| formula | case | method | remark | result |
|---|---|---|---|---|
| Al vacancy in the interfacial region of pseudomorphic Al0.25Ga0.75N on GaN(0001) | 1.6 Å into the Al0.25Ga0.75N from interface 1, the Ga face, (0001), of GaN against Al0.25Ga0.75N, at a site bonded to 4 N | TASK | one site in one model; one charge is only metastable; the defect moves or rebonds away from this site; a broken-symmetry spin state; the same calculation in HSE06 missed its lab check | thermodynamic charge transition level ε(+2/+1) referenced to the GaN valence band maximum -0.29 eV |
| near-interface V_Ga at SiO2/GaN(1-100) | 0.6 Å into the GaN from interface 2, at a site bonded to 3 N + 1 O | TASK | one site in one model; a metastable level in HSE06; a nearby site is lower; a lower state of another sort isn't counted; includes a wider rearrangement of the stack; not converged with the cell's size; the same calculation in HSE06 missed its lab check | thermodynamic charge transition level ε(-1/-2) referenced to the GaN valence band maximum 1.60 eV |
| near-interface V_Ga at Al2SiO5/GaN(0001) | 6.1 Å into the GaN from interface 1, the Ga face, (0001), of GaN against Al2SiO5, at a site bonded to 4 N | r²SCAN | one site in one model; one charge is only metastable; the defect moves or rebonds away from this site; not converged with the cell's size; the same calculation in HSE06 missed its lab check | thermodynamic charge transition level ε(+4/+3) referenced to the GaN valence band maximum -0.41 eV |
| Al vacancy in the interfacial region of pseudomorphic Al0.5Ga0.5N on GaN(0001) | 3.5 Å into the Al0.5Ga0.5N from interface 2, the N face, (000-1), of GaN against Al0.5Ga0.5N, at a site bonded to 4 N | HISS | one site in one model; a metastable level in HSE06; the defect moves or rebonds away from this site; a broken-symmetry spin state; the same calculation in HSE06 missed its lab check | thermodynamic charge transition level ε(+2/+1) referenced to the GaN valence band maximum 0.31 eV |
| V_N near the Si3N4/GaN(1-100) interface | 4.4 Å into the GaN from interface 2, at a site bonded to 4 Ga | HSE06 | one site in one model; this method missed its lab check | thermodynamic charge transition level ε(+1/0) referenced to the GaN valence band maximum 3.00 eV; depth of the (+1/0) level below the GaN conduction band minimum 0.21 eV; Fermi level above the amorphous Si3N4 VBM at which charge states +1 and 0 have equal formation energy 2.02 eV; EC − Et (+1/0, a-Si3N4) 2.42 eV; thermodynamic charge transition level ε(0/-1) referenced to the GaN valence band maximum 3.09 eV; depth of the (0/-1) level below the GaN conduction band minimum 0.12 eV |
| O vacancy decorated with 2 H atoms in the interfacial region of Al2O3 on GaN(0001) | 2.7 Å into the amorphous Al2O3 from interface 1, the Ga face, (0001), of GaN against Al2O3 | TASK | one site in one model; the same calculation in HSE06 missed its lab check | thermodynamic charge transition level ε(+2/0) referenced to the GaN valence band maximum 1.67 eV |
| an O vacancy near the interface of HfO2 on GaN(0001) | 2.1 Å into the amorphous HfO2 from interface 2, the N face, (000-1), of GaN against HfO2, at a site bonded to 3 Hf | r²SCAN | one site in one model; a lower structure may be missing; the same calculation in HSE06 missed its lab check | thermodynamic charge transition level ε(+2/+1) referenced to the GaN valence band maximum 1.91 eV |